r2SCAN+rVV10 run on H-covered Si(110), band of the Ge-H stretch of GeH bonded to three Si (2 modes per cell) at the reacting site before the step H* + H* → H2(g) (at two top atoms that face each other across a trough (Ge-H and Ge-H)), 1.3 nm² cell finished: average length of the stretching bonds = 1.541 Å, longitudinal Cartesian force constant between the bonded atoms = 14.8 eV/Å²
DFT-PBEsol run on α-cristobalite SiO2(101) surface with 4.9 single silanol groups per nm², band of the symmetric C-H stretch of CH3 bonded to C (6 modes per cell) at the reacting site after the step O-H* + Hf(NEt2)4 → O-Hf(NEt2)3* + HNEt2, computational cell 1.6 nm² in area (remark: the product may have lower forms) finished: average length of the stretching bonds = 1.104 Å
DFT-PBEsol run on amorphous InGaZnO4 with 6.9 OH per nm², band of the Ga-O stretch of OH bonded to Ga and W (mixed with the antisymmetric W-F stretch of F bonded to W; Ga-F stretch of F bonded to Ga and W; one mode per cell) at the reacting site before the step O-WF5* + H2O → O-WF4(OH)* + HF (earlier: WF6 binds at O-H and loses F as HF), 1.2 nm² cell (remark: one small patch, and a learned potential made the glass) finished: average length of the stretching bonds = 1.964 Å
r2SCAN+rVV10 run on bare Ru(0001) surface, band of the C-C stretch of CH bonded to two C and Ru (mixed with the bend of CH bonded to two C and Ru; the 4th highest in wavenumber of 4 such; one mode per cell) at the reacting site after the step C5H5* → C5H4* + H* (earlier: Cp is adsorbed alone), computational cell 1.0 nm² in area (remark: the product may have lower forms) finished: average length of the stretching bonds = 1.474 Å, longitudinal Cartesian force constant between the bonded atoms = 18.5 eV/Å², band composition (share of the assigned motion) = 45 %
rev-vdW-DF2 run on bare Mo(110), band of the symmetric Mo-N stretch of N bonded to two C and two Mo (mixed with the motion of the slab's own bonds; one mode per cell) at the reacting site before the step NMe2* → MeN=CH2* + H* (earlier: NMe2 is adsorbed alone), 1.1 nm² cell finished: average length of the stretching bonds = 2.205 Å
DFT-PBEsol run on bare monoclinic HfO2 (-111) slab, band of the antisymmetric N-C stretch of CH3 bonded to N (mixed with the rock of CH3 bonded to N; the higher in wavenumber of 2 such; one mode per cell) at the reacting site after the step SiMe2(NMe2)2 → SiMe2(NMe2)* + NMe2*, computational cell 1.3 nm² in area (remark: the product may have lower forms) finished: average length of the stretching bonds = 1.444 Å
rev-vdW-DF2 run on β-Si3N4(0001) surface terminated with 6.0 NH2 and 6.0 NH per nm², band of the antisymmetric C-H stretch of CH2 bonded to two C (one mode per cell) at the reacting site after the step Ru(chd)(CO)3 → Ru(chd)(CO)2* + CO (chd = 1,3-cyclohexadiene), computational cell 1.5 nm² in area (remark: the product may have lower forms) finished: average length of the stretching bonds = 1.107 Å
r2SCAN+rVV10 run on hydroxylated h-La2O3(0001) (10.0 OH nm⁻²), band of the Hf-O stretch of O bonded to Hf and three La (mixed with the La-O stretch of O bonded to Hf and three La; one mode per cell) at the reacting site before the step O-H* + O-HfCl3* → (O)2HfCl2* + HCl (earlier: HfCl4 binds at O-H and loses Cl as HCl), computational cell 1.2 nm² in area (remark: one of several forms of this termination) finished: average length of the stretching bonds = 1.952 Å, longitudinal Cartesian force constant between the bonded atoms = 15.9 eV/Å², band composition (share of the assigned motion) = 58 %
DFT-PBEsol run on surface-hydroxylated α-Al2O3(0001) with bridge-bonded OH at an areal density of 15.3 nm⁻², band of the Al-O stretch of OH bonded to two Al (mixed with the Al-O stretch of OH bonded to two Al and Ti; the lower in wavenumber of 2 such; one mode per cell) at the reacting site after the step O-SiMe3* + TiCl4 → O-TiCl3* + SiMe3Cl (earlier: SiMe3(NMe2) binds at O-H and loses NMe2 as HNMe2), computational cell 1.4 nm² in area (remark: the product may have lower forms) finished: average length of the stretching bonds = 1.855 Å